Computed values

Compound  Symmetry  Case  Method  Remark  Result
ScCu4In  F-43m  +2.4% uniaxial strain along [001]  r2SCAN+rVV10  -  density of states within about 0.2 eV of the Fermi level 0.097 states/eV per atom; energy relative to the unstrained cell 3.781 meV/atom; uniaxial stress, positive in tension 3.552 GPa
CeCoGe3  I4mm  +1% uniaxial strain along [100]  r2SCAN+SOC  -  density of states within about 0.2 eV of the Fermi level 1.205 states/eV per atom; energy relative to the unstrained cell 0.880 meV/atom; uniaxial stress, positive in tension 1.539 GPa
RhCu2Ga  P4/mmm  +3% uniaxial strain along [110]  DFT-r2SCAN  -  density of states within about 0.2 eV of the Fermi level 0.232 states/eV per atom; mean Fermi velocity 6.650 10⁵ m/s; energy relative to the unstrained cell 8.132 meV/atom; uniaxial stress, positive in tension 6.421 GPa
CoN  F-43m  -4.5% uniaxial strain along [110]  optB88-vdW  -  density of states within about 0.2 eV of the Fermi level 0.733 states/eV per atom; mean Fermi velocity 4.785 10⁵ m/s; energy relative to the unstrained cell 9.984 meV/atom; uniaxial stress, positive in tension -7.277 GPa
B2 CoGa  Pm-3m  -  LAK  -  density of states within about 0.2 eV of the Fermi level 0.585 states/eV per atom; mean Fermi velocity 2.431 10⁵ m/s
SrNiGe  P4/nmm  -  DFT-r2SCAN  -  density of states within about 0.2 eV of the Fermi level 0.764 states/eV per atom; Drude plasma energy (mean over directions) 3.914 eV; Drude plasma energy (in the basal plane) 4.450 eV; resistivity times mean free path, ρλ (mean over directions) 13.38 10⁻¹⁶ Ω m²; resistivity times mean free path, ρλ (in the basal plane) 10.40 10⁻¹⁶ Ω m²; resistivity times mean free path, ρλ (along c) 31.44 10⁻¹⁶ Ω m²
CaZn2Ga3  P6/mmm  -  r2SCAN+SOC  -  density of states within about 0.2 eV of the Fermi level 0.340 states/eV per atom
SrAgIn  Imm2  -2.25% biaxial strain in the (001) plane, other dimensions held  DFT-r2SCAN  -  density of states within about 0.2 eV of the Fermi level 0.538 states/eV per atom; energy relative to the unstrained cell 9.282 meV/atom; mean in-plane stress, positive in tension -2.515 GPa
TaVB4  Immm  -  DFT-PBEsol  -  density of states within about 0.2 eV of the Fermi level 0.385 states/eV per atom; shear modulus (Hill average) 237.2 GPa; Young's modulus (Hill average) 565.5 GPa; Drude plasma energy (mean over directions) 6.108 eV; resistivity times mean free path, ρλ (mean over directions) 7.449 10⁻¹⁶ Ω m²; Poisson's ratio (Hill average) 0.192
ScTaAg  P4/nmm  -  AM05  -  density of states within about 0.2 eV of the Fermi level 0.795 states/eV per atom
HfSi2  P6222  -  r2SCAN+rVV10  -  density of states within about 0.2 eV of the Fermi level 0.314 states/eV per atom
Hf3STe5  P3m1  -  rVV10  -  density of states within about 0.2 eV of the Fermi level 0.255 states/eV per atom; shear modulus (Hill average) 19.16 GPa; Young's modulus (Hill average) 47.43 GPa; elastic constant C11 78.48 GPa; elastic constant C12 16.33 GPa; elastic constant C13 13.59 GPa
Zn5Cu4  I4/mmm  -  r2SCAN+D3(BJ)  -  density of states within about 0.2 eV of the Fermi level 0.200 states/eV per atom
NbAl2Mn3  P4/mmm  on the lattice of HfAl2Mn3  DFT-PBEsol  doubtful: it relaxed to a cell whose proportions differ from the given one's by over 8%  density of states within about 0.2 eV of the Fermi level 0.897 states/eV per atom; spin polarisation near the Fermi level -73.25 %; largest spin moment on one atom 2.196 μB
Bi2Se5  C2/m  -  SOGGA11  -  density of states within about 0.2 eV of the Fermi level 0.095 states/eV per atom
GeSiCSn  P3m1  at 10 GPa  DFT-PBEsol  -  density of states within about 0.2 eV of the Fermi level 0.069 states/eV per atom
TiZr5C3  R3  on the lattice of TiTa5C3  r2SCAN+SOC  -  density of states within about 0.2 eV of the Fermi level 0.646 states/eV per atom
TaWSe2Te2  P-6m2  -  vdW-DF-cx  -  density of states within about 0.2 eV of the Fermi level 0.746 states/eV per atom
Ta2CrFe  Fm-3m  +3% biaxial strain in the (001) plane, other dimensions held  DFT-PBEsol  -  density of states within about 0.2 eV of the Fermi level 0.548 states/eV per atom; mean Fermi velocity 2.658 10⁵ m/s; energy relative to the unstrained cell 44.84 meV/atom; mean in-plane stress, positive in tension 15.94 GPa
Cu3AsTe4  I-42m  -2% uniaxial strain along [100]  DFT-PBEsol  -  density of states within about 0.2 eV of the Fermi level 0.387 states/eV per atom; energy relative to the unstrained cell 1.299 meV/atom; uniaxial stress, positive in tension -0.774 GPa
YNiGe2  R-3m  -  HSE12  -  density of states within about 0.2 eV of the Fermi level 0.220 states/eV per atom; mean Fermi velocity 8.164 10⁵ m/s
YAu5  P-62m  -  optB88-vdW  doubtful: the average over energy may be far from the value at the Fermi level itself, and can even change the other way  density of states within about 0.2 eV of the Fermi level 0.451 states/eV per atom
GeTaSi2C3Sn  Cm  -  DFT-HSE06  -  density of states within about 0.2 eV of the Fermi level 0.280 states/eV per atom
MoPdZn2  P4/mmm  on the lattice of NbPdZn2  DFT-r2SCAN  -  density of states within about 0.2 eV of the Fermi level 0.538 states/eV per atom; mean Fermi velocity 4.760 10⁵ m/s; Drude plasma energy (mean over directions) 5.262 eV; Drude plasma energy (in the basal plane) 5.724 eV; Drude plasma energy (along c) 4.187 eV; resistivity times mean free path, ρλ (mean over directions) 10.24 10⁻¹⁶ Ω m²